Sc₂SbTe(112̄0) [P6₃/mmc, No. 194], 8.2 Å film by DFT-r2SCAN => calculated band gap 0.00 eV
Y₃ZnGa₂ [P3̄m1, No. 164] by DFT-HSE06 => DOS near E_F (about ±0.4 eV) 0.422 states/eV per atom